CsSnTe₃ (P1̄)
functional: rev-vdW-DF2
calculated bandgap: 0.7 eV

Rb₂ThCl₄IBr (Cm)
functional: r2SCAN+rVV10+SOC
remark: doubtful
hole effective mass (harmonic mean over directions): 3.706 m₀

CaBeF₄ (I4₁/a)
functional: DSH
calculated direct band gap: 14.40 eV

Y₃AsS₂ (P3̄m1)
functional: hybrid DFT (HSE06)
near-Fermi-level density of states (DOS, window half-width ≈ 0.4 eV): 0.322 states/eV per atom

Ti₃TaGe₂ (P3̄m1)
functional: hybrid DFT (HSE06)
ΔEf: -0.6 eV/atom

NaBaSF (P4/nmm)
functional: DFT-PBEsol
static dielectric constant κ: 12

MgYZn2In (I-4m2)
functional: DFT (LDA)
ΔEf: -0.3 eV/atom

Cd₄Zn₃S₅Te₂ (R3m), -1% biaxial strain in the (0001) plane
functional: DFT-PBEsol
cell volume per atom: 24 Å^3/atom

Zr₄InGeN₂ (P6̄m2)
functional: DFT-PBEsol
bulk modulus: 155 GPa

Ni₂CuIn₃ (P3̄m1)
functional: DFT-PBEsol
bulk modulus: 126 GPa

CdMg₂O₃ (P3m1)
functional: hybrid DFT (HSE06)
lowest zone-centre optic mode frequency (negative when imaginary): 71.27 1/cm

Cd₂HgS₂Te (I4̄m2)
functional: hybrid DFT (HSE06)
ΔEf: -0.5 eV/atom

Ca₂HgNAs (P4/mmm)
functional: DFT-PBEsol
lowest zone-centre optic mode frequency (negative when imaginary): 17.80 1/cm

CsIrSe2 (P63/mmc)
functional: optB88-vdW
Debye temperature (elastic): 226.6 K

Cs₃KAu₂AsP (Pm), +2% biaxial strain in the (001) plane
functional: DFT (r2SCAN)
cell volume per atom: 35 Å^3/atom

rhombohedral Bi₂Te₃, at 1.5 GPa
functional: HSE06+D3(BJ)
calculated direct band gap: 0.691 eV
experiment: Bi2Te3 (R-3m) at ambient pressure: smallest direct gap 0.18 eV

SrCaMg₂ (C2/m)
functional: DFT-PBEsol
cell volume per atom: 33 Å^3/atom

Sc2O2Se (P-3m1)
functional: hybrid DFT (HSE06)
single-crystal elastic constant C13: 89.25 GPa
single-crystal elastic constant C33: 246.7 GPa
single-crystal elastic constant C44: 91.45 GPa
VRH Poisson's ratio: 0.264
longitudinal sound velocity vl (polycrystalline): 7.202 km/s
transverse sound velocity vt of the polycrystalline aggregate: 4.080 km/s

Cu₄TeSe₅ (I4/m)
functional: optB88-vdW
remark: doubtful: it includes the strain energy of another functional's geometry
ΔEf: 0.0 eV/atom

Hf₄S₇Te (Pm)
functional: DFT (r2SCAN)
remark: doubtful: it includes the strain energy of another functional's geometry
ΔEf: -1.7 eV/atom

beta-WC
functional: DFT (r2SCAN)
calculated density: 15.64 g/cm³
average nearest-neighbor distance: 2.182 angstrom
a-axis lattice constant: 4.365 angstrom
⟨d⟩ from the W site to its 6 NNs: 2.182 angstrom
experiment: a = 4.22 Å (cubic, powder, X-ray diffraction); WC (P-6m2): density 15.77 g/cm³ (X-ray)

Mg4SSe3 (Pm-3m)
functional: DFT-PBEsol
remark: without LO-TO splitting
highest Γ-point phonon frequency: 243 1/cm

HfRhCuSn (F4̄3m)
functional: HISS
remark: without LO-TO splitting
highest Γ-point phonon frequency: 173 1/cm

SrCuCl4 (I4/mcm)
functional: DFT (r2SCAN)
remark: not the ground state
calculated density: 3.246 g/cm³
average nearest-neighbor distance: 2.404 angstrom
a-axis lattice constant: 6.888 angstrom
c lattice constant: 12.64 angstrom
average distance from the Cl site to the atoms in its nearest-neighbour shell: 2.284 angstrom